Computed values

| Crystal | Space group | Case | Method | Remark | Result |
|---|---|---|---|---|---|
| W(OH)3Cl2 + H2O → W(OH)4Cl + HCl (gas-phase protonolysis) | - | - | CCSD(T)//ωB97X-D3(BJ) | the same calculation in ωB97M-V missed its lab check on activation energies; a structure keeps a stray imaginary mode; strong spin-orbit coupling is left out; its basis overbinds saddles with such heavy atoms, so the barrier is probably too low | Δ‡H at 298 K (doublet PES, referenced to separated reactants) 14.8 kJ/mol |
| Si(100)-(2×1) passivated with one Br per dimer atom (two per dimer) | - | etch step (*Si)2SiBr2 + Br(g) → (*Si)SiBr3 + *Si• (Br• breaking the Si-Si back bond; once the site has reacted with 1 Br2), 1.18 nm² cell | rev-vdW-DF2//r2SCAN+rVV10 | not checked against measurements; includes the strain of a crowded layer; one ligand starts as a bridge to another atom; other bonds change too; without the halogen atom's spin-orbit coupling | reaction energy relative to the separated reactants -1.24 eV |
| amorphous In-Ga-Zn-O (In:Ga:Zn = 1:1:4) | - | H atom (of a hydroxyl; nearest O at 0.992 and 1.84 Å; its O has Zn at 1.99 Å (which has 4 O), Ga at 2.01 Å (4 O), Zn at 2.25 Å (4 O)) at interstitial H (charge +1; as a hydroxyl; nearest metals Zn at 2.4 Å, Ga at 2.4 Å, Zn at 2.6 Å, In at 2.7 Å and Ga at 3.3 Å) | HSE06 on r2SCAN geometries | such values missed their lab check, which had only other elements; a learned potential made the glass; includes a lasting rearrangement of the glass | ²H quadrupole coupling C_Q (eQV_zz/h) 0.217 MHz; EFG tensor asymmetry 0.09 |
| amorphous gallium zinc oxide with an atomic Ga:Zn ratio of 1:2 | - | O atom (bonded to 1 Ga and 3 Zn; 3.38 Å from the defect) at an O vacancy (charge 0; the missing O was bonded to 4 Zn; nearest metals Zn at 1.4 Å, Zn at 1.4 Å, Zn at 1.7 Å, Zn at 3.1 Å and Zn at 3.4 Å) | r2SCAN | such values missed their lab check; a learned potential made the glass; the sign means little, as η is near 1 | electric quadrupole coupling constant C_Q of the O-17 nucleus -1.91 MHz; EFG tensor asymmetry 0.92 |
| clean C54 TiSi2(001) surface | - | Cl atom (bonded to Mo, and to Ti of the surface; one of 4 alike) of intact adsorbed MoCl5, coverage 0.64 per nm² | r2SCAN+rVV10 | the thin slab distorts; the surface is metastable, as it has a lower form; at best metastable, as a reacted form is lower | d(Cl–Mo) 2.66 Å; Cl–Ti(surf) bond length 2.59 Å; z coordinate relative to the highest non-hydrogen atom of the slab without adsorbate 2.3 Å |
| amorphous In-Ga-Zn-O (In:Ga:Zn = 4:1:1) | - | In atom (bonded to 5 O; 3.50 Å from the defect) at an O vacancy with one H 3.6 Å away (charge -1; as H on metal; the missing O was bonded to 2 In, 1 Ga and 1 Zn; the metals nearest to the vacant site are Zn at 1.8 Å, In at 1.8 Å, Zn at 2.5 Å, In at 2.7 Å and In at 3.5 Å) | HSE06 on r2SCAN geometries | such values missed their lab check, which had only other elements; a learned potential made the glass; it may ionize in a larger cell; metals trap two of the electrons, and in HSE06 such forms are almost never as stable as charge +1 | quadrupole coupling constant C_Q of ¹¹⁵In -251 MHz |
| a Si dangling bond (backed by two O and one Si) near the interface of SiO2 on Si(110) | - | 1.4 Å into the amorphous SiO2 from interface 1, total charge 0, reaction: Si-H + NH3 → Si-NH2 + H2 | r2SCAN | one path at one site in one model; an end point may not be fully relaxed; more than one step, with one saddle converged; not checked against measurements | reverse activation energy 2.08 eV |
| the aqueous cleavage of the Ga-N bond of GaCl2(H2O)-NHGa(OH)2(H2O) (a cluster model of GaN) by water | - | 3 further explicit waters, in pure water, hydrolysis | LC-ωPBE-D3(BJ)/SMD//B3LYP-D4 | this method missed its lab check; the change with temperature is unreliable; the metal has fewer neighbors than in many solids, so may react far more easily than its film; the metal may hold too few waters; ωB97M-V's barriers on metals are below measured ones; forms with a further bridge, which can be much lower, were left out | common logarithm of the transition-state theory (TST) rate per bond per second in pure water at 80 °C 2.8; common logarithm of the transition-state theory (TST) rate per bond per second in pure water at 160 °C 3.0 |
| cubic Sc2O3 | #206 | V(O)–H(i), charge -1, atom: Sc with 1 H at 1.99 Å and 5 O at 2.08 to 2.26 Å, 2.0 Å from the defect | r2SCAN ΔSCF | such values missed their lab check, which had only other elements | Sc 2p binding energy shift with respect to the corresponding site in the pristine bulk -1.64 eV; Sc 2p core-level shift with respect to the site-averaged pristine bulk value -1.66 eV; initial-state component of the scandium 2p XPS chemical shift, referenced to the same crystallographic site in the defect-free host -0.55 eV; ΔE_B(Sc 2p) due to final-state effects (vs. the same site in the pristine host) -1.09 eV |
| Si22C22O33H66 model of organosilicate glass (SiCOH) with a methyl-to-silicon ratio of 1 | - | one Kr atom, at one cell's lowest site, centred 2.41 Å from the nearest atom of the undisturbed glass, closest contact Kr to H 2.82 Å, at rest | r2SCAN+rVV10 | the glass is a bond-switching model | q_Bader(Kr) 0.01 e; largest shift in position of a host atom 0.73 Å; energy cost of deforming the glass 0.06 eV |
| decomposition of surface-bound COOH to surface-bound CO2 and H on Rh(211) with 5.6 coadsorbed CO per nm² | - | 1.07 nm² cell | harmonic transition-state theory on r2SCAN+rVV10//rev-vdW-DF2 | the same calculation in rev-vdW-DF2 missed its lab check on clean surfaces' barriers; the barrier may be too high, as the path starts above the reactants' lowest state; the slab's lower magnetic state isn't used | log10 of the forward rate constant in s⁻¹ at 200 °C 4.7; log10 of the forward rate constant in s⁻¹ at 300 °C 6.2; log10 of the forward rate constant in s⁻¹ at 400 °C 7.2; log10 of the site-normalized backward rate constant in s⁻¹ at unit coverages, 300 °C 4.1 |
| TiN(111) surface with every next-layer N site occupied by NH | - | reaction N-H* + ZrCp(NMe2)3 → N-Zr(C5H5)(NMe2)2* + HNMe2 (first ligand exchange), 0.93 nm² cell | RPBE//r2SCAN+rVV10 | r2SCAN+rVV10 missed its lab check on barriers; a lower path may exist; crowded by its periodic images; includes a rearrangement after desorption | overall barrier height, largest energy difference between any state and a later, higher one, counting desorption 3.41 eV |